Calculated properties

| formula | case | functional | remark | initial-state average ICOHP of the back bonds to S left unbroken, for surface Mo that gains 1 added O neighbours [eV] | ⟨ICOHP⟩ of intact Mo–S backbonds, after modification, surface Mo with 1 added O [eV] |
|---|---|---|---|---|---|
| MoS2 (monolayer) after 1:2 replacement of sulfur by oxygen (2.9 S nm⁻² replaced) | 1.40 nm² cell | r²SCAN+rVV10 | a rebuilt layer, which a real surface needn't reach; from a provisional projection; this coverage is unstable against its neighbours, or a lower structure was missed | -3.46 | -3.53 |